When HfCl4 adsorbed on a full inhibitor layer of (dimethylamino)dimethyl(3,3,3-trifluoropropyl)silane (bound by SiMe2(C2H4CF3)(NMe2) + H* → SiC5H10F3* + C2H7N; 2.1 per nm²) on amorphous SiO2 with 4.1 OH per nm² (1.45 nm² cell, gas at 10 Pa) is calculated with transition-state theory on HSE06-D3(BJ)//r²SCAN+rVV10 (remark: not checked against measurements; one patch of a glass that a learned potential made; the slab has a lower form; with estimated vibrations), the log10(θ) at adsorption-desorption equilibrium for the intact molecule, 250 °C, reactions ignored is -7.2.
We ran optB88-vdW//r²SCAN+rVV10 on tetraisopropoxohafnium adsorbed on a full inhibitor layer of aniline (bound by aniline + OH* → C6H6N* + H2O; 4.2 per nm²), less one molecule per cell, on amorphous HfO2 with 6.7 OH per nm² (1.19 nm² cell) (remark: not checked against measurements; crowded by its periodic images; one patch of a glass that a learned potential made) and found that its molecular E_ads, negative for exothermic adsorption is -1.41 eV.
We ran r²SCAN+rVV10 on tetrakis(dimethylamido)hafnium adsorbed on a full inhibitor layer of CF3C2H4SH (bound by CF3C2H4SH → C3H4SF3* + ½ H2; 6.1 per nm²) on bare W(110) (1.48 nm² cell) and found that its minimum H(molecule)–F(inhibitor) distance is 2.55 angstrom, its vertical distance of the precursor's Hf above the undisturbed layer's highest heavy atom is 3.6 angstrom and its net QTAIM (Bader) charge of the adsorbed species is 0.23 e.
When the reaction C2H5S* → C2H5* + S* at a full inhibitor layer of diethyl disulfide (bound by Et2S2 → 2 C2H5S*; 2.8 per nm²) on bare TiN(100) surface (1.78 nm² periodic slab model) is calculated with transition-state theory on r²SCAN+rVV10 (remark: this method missed its lab check on layers' densities and losses; a lower path may exist; the loss may only thin the layer; the product can fall back, so it assumes a further step that takes 1 s; the products may lie far above their lowest places; with estimated vibrations), the common logarithm of the net per-site reaction rate in s⁻¹ at 150 °C, competition from other reactions ignored is -14.4, the common logarithm of the net per-site reaction rate in s⁻¹ at 250 °C, competition from other reactions ignored is -11.7, the common logarithm of the net per-site reaction rate in s⁻¹ at 350 °C, competition from other reactions ignored is -9.8 and the common logarithm of the net per-site reaction rate in s⁻¹ at 450 °C, competition from other reactions ignored is -8.5.